formula, space group, case, functional, remark, result, experiment
hexagonal CrSi2, -, "Re_Si defect, 1 in every 18 substituted", PET-OMAD-S (machine-learned potential), -, substitution energy 2.4 eV, -
ordered Rb2S0.5Te0.5, "R-3m, #166", -, WC, -, V/N 44 Å³/atom, -
(11-20) Li6NCl3 surface, "P-3m1, #164", 7.2-Å-thick slab, DFT (r2SCAN), -, conduction band minimum below the vacuum level 1.5 eV, -
(11-20) ordered Hf0.5Zr0.5B2 surface, "P6/mmm, #191", 4.7-Å-thick slab, optB88-vdW, -, density of states within about 0.2 eV of the Fermi energy 0.399 states/eV per atom, -
thortveitite-type In2Ge2O7, C2/m, "B substituting for Ge, 1 in 6", DD-RSH-CAM, -, theoretical largest energy gap near the Fermi level 4.297 eV; theoretical ε(lowest unoccupied) − ε(highest occupied) 4.297 eV; net spin magnetisation per cell 1 Bohr magnetons; highest spin magnetic moment among all atomic sites 0.454 Bohr magnetons, undoped In2Ge2O7 (C2/m): band gap = 4.43 eV
InGa5N3As3, "P3m1, #156", "Si_N defect (site 1 of 3), 1 in every 12 substituted", DFT (LDA), "doubtful: the moment doesn't fit the electron count, so bands are partly filled on this k-mesh", net spin magnetisation per cell 0.736 Bohr magnetons; highest spin magnetic moment among all atomic sites 0.052 Bohr magnetons, -
rock-salt PbTe, -, "Ru_Pb defect, 1 in every 16 substituted", DFT (r2SCAN), -, unit cell dimension a 6.494 Å; average bond length at the dopant site (6 nearest neighbors) 2.789 Å; atomic volume change ΔΩ/Ω0 -1.971 %, -
NaCu3Hg2Ge2S8, "C2, #5", -, DFT-PBEsol, -, heat of formation -0.4 eV/atom, -
AsP, "R-3m, #166", "2D sheet, number of layers: 2", r2SCAN+D3(BJ), -, ionization potential 5.9 eV, -
(010) Sr4Ca3Zn2 surface, "C2/m, #12", 4.2-Å-thick slab, WC, -, theoretical Eg 0.0 eV, -
cubic antiperovskite Ca3SiO, -, "neutral V_Si defect, 40 atoms per supercell", rMS-RPBEl, "doubtful: the moment doesn't fit the electron count, so bands are partly filled on this k-mesh", net spin magnetisation per cell 1.573 Bohr magnetons; highest spin magnetic moment among all atomic sites 0.033 Bohr magnetons, -
(110) ordered PbSe0.5Te0.5 surface, "P2/m, #10", 7.7-Å-thick slab, DFT (r2SCAN), -, conduction band minimum below the vacuum level 4.0 eV, -